First-principles data

compound; space group; theory; lowest optical phonon frequency at Γ (imaginary shown as negative) [1/cm]
RhBa2; P-3m1; SOGGA; 48.50
Al6Os3Ti2Hf; Imm2; PBEsol; 68.80